DFT results

CuMgScS3 (P2_1/m) | DFT-r2SCAN | m*_h,b 0.33 m_0 | hole effective mass at 3° from the a axis 3.2 m_0 | hole mass 3° off the ab-plane normal 47 m_0
YSiTe3 (P-31m) | r2SCAN+rVV10 | hole eff. mass (ab plane) 0.91 m_0 | hole eff. mass (c direction) 0.60 m_0
TlMnVS3 (Cmcm) | DFT-r2SCAN | hole eff. mass (c direction) 1.2 m_0 | hole effective mass along a 1.8 m_0 | m*_h,b 4.6 m_0
Ba2Cu(OH)6 (P21/c) | DFT-r2SCAN | m*_h,b 12 m_0 | hole effective mass at 26 degrees from the direction perpendicular to the bc plane 47 m_0
SrPb(OH)2Br2 (Cm) | DFT-r2SCAN | hole effective mass at 7° from the a axis 1.0 m_0 | hole mass 7° off the ab-plane normal 3.6 m_0 | m*_h,b 5.1 m_0
CsGdZnTeSe2 (Cmcm) | r2SCAN+rVV10 | hole effective mass along a 0.22 m_0 | hole eff. mass (c direction) 1.1 m_0 | m*_h,b 4.5 m_0
Ca10Al3Ti4Ta3Si10O50 (P-1) | DFT-r2SCAN | effective hole mass along a direction 8 degrees from the crystallographic b axis 3.1 m_0 | hole effective mass at 13 degrees from the direction perpendicular to the bc plane 15 m_0
KScGe2O6 (C2/c) | DFT-r2SCAN | m*_h,b 4.1 m_0 | hole mass 7° off the ab-plane normal 4.5 m_0 | hole effective mass at 7° from the a axis 9.1 m_0
Cs3NdSb2O6 (P-3m1) | DFT-r2SCAN | hole eff. mass (ab plane) 1.1 m_0 | hole eff. mass (c direction) 1.9 m_0
ZnAlON (Pca2_1) | DFT-r2SCAN | hole eff. mass (c direction) 0.64 m_0 | hole effective mass along a 2.9 m_0 | m*_h,b 5.6 m_0
Ca2YAgS4 (P2/m) | DFT-r2SCAN | m*_h,b 0.51 m_0 | effective mass of holes in the [101] direction 0.81 m_0 | effective mass of holes in the [10−1] direction 7.1 m_0
C18H10FeN6Ni (Pnnm) | r2SCAN+rVV10 | hole eff. mass (c direction) 2.1 m_0 | hole effective mass along a 2.5 m_0
Na2CoGaO4 (R-3m) | r2SCAN+U | hole eff. mass (ab plane) 3.6 m_0 | hole eff. mass (c direction) 15 m_0
Fr2Rb3IO6 (C2/m) | DFT-r2SCAN | effective mass of holes in the [101] direction 3.8 m_0 | effective mass of holes in the [10−1] direction 14 m_0 | m*_h,b 26 m_0
Li4TaNb3O12 (R3) | DFT-r2SCAN | hole eff. mass (ab plane) 3.5 m_0 | hole eff. mass (c direction) 9.3 m_0
Fe3Pa(BO3)4 (P1) | r2SCAN+U | hole effective mass along a 34 m_0
C10H16CuIN4S2 (C2/c) | r2SCAN+rVV10 | hole effective mass at 3 degrees from the direction perpendicular to the bc plane 1.8 m_0 | m*_h,b 2.1 m_0 | m_h* (3° from c) 8.6 m_0
MgCoGaO4 (P4_122) | r2SCAN+U | hole eff. mass (ab plane) 3.8 m_0 | hole eff. mass (c direction) 9.2 m_0
Rb2PaPu2Se6 (C2/m) | r2SCAN+rVV10 | hole effective mass along a 20 m_0
Ca4BiS2 (Cmcm) | r2SCAN+rVV10 | m*_h,b 1.1 m_0 | hole eff. mass (c direction) 1.6 m_0 | hole effective mass along a 3.1 m_0
MnTc2O8 (C2/m) | r2SCAN+rVV10 | hole effective mass along a 6.1 m_0 | m*_h,b 12 m_0
MgCo3(P2O7)2 (P2_1/c) | r2SCAN+U | hole eff. mass (c direction) 27 m_0
C8H14CaCl2N6O4 (P-1) | r2SCAN+rVV10 | effective mass of holes at an angle of 19° to [1−11] 26 m_0 | effective mass of holes at an angle of 23° to [1−1−1] 44 m_0
C8H12CuN4O6V2 (P2_1/c) | r2SCAN+rVV10 | m*_h,b 32 m_0